DFT results

We ran HISS on Ga-site Ir in InGaZnO4 (IGZO) (space group P2/m) (ordered cation arrangement, net magnetization 0 μB (q = +2), 1 μB (q = +1)) (remark: such barriers missed their lab check, and real ones can be far lower) and found that its classical capture barrier from the configuration-coordinate curves (electron capture at charge +2) is 0.15 eV, its Marcus capture barrier (electron capture at charge +2) is 0.17 eV, its classical capture barrier from the configuration-coordinate curves (hole capture at charge +1) is 0.03 eV and its Marcus capture barrier (hole capture at charge +1) is 0.02 eV.